With r2SCAN+rVV10, we obtain for the initially bare rutile TiO<sub>2</sub>(110) surface at HF coverage of 7.8 nm⁻² (1.15 nm² cell) (remark: a rebuilt layer, which a real surface needn't reach; from a provisional projection; sensitive to the slab's thickness) a mean H-O ICOHP (added H bonded to 1 O) of -8.23 eV and a mean H-O bond order ICOBI (added H bonded to 1 O) of 0.65. Calculations on 3.8 HF/nm² adsorbed on hydroxylated monoclinic HfO<sub>2</sub>(001) with an initial bridging-OH coverage of 7.6 nm⁻² (1.05 nm² cell) with r2SCAN+rVV10 (remark: from a provisional projection) yield a mean H-O ICOHP (added H bonded to 1 O) of -9.21 eV and a mean H-O bond order ICOBI (added H bonded to 1 O) of 0.78. With r2SCAN+rVV10, we obtain for HCl adsorbed at 2.3 nm⁻² on hydroxylated bixbyite In<sub>2</sub>O<sub>3</sub>(111) bearing 3.4 bridge-bonded OH per nm² (1.78 nm² cell) (remark: a rebuilt layer, which a real surface needn't reach; from a provisional projection) a mean H-O ICOHP (added H bonded to 1 O) of -9.00 eV and a mean H-O bond order ICOBI (added H bonded to 1 O) of 0.75. Calculations on initially adsorbate-free monoclinic ZrO<sub>2</sub>(-111) after uptake of 3.0 HBr per nm² (1.33 nm² cell) with r2SCAN+rVV10 (remark: a rebuilt layer, which a real surface needn't reach; from a provisional projection) yield a mean H-O ICOHP (added H bonded to 1 O) of -9.07 eV and a mean H-O bond order ICOBI (added H bonded to 1 O) of 0.76.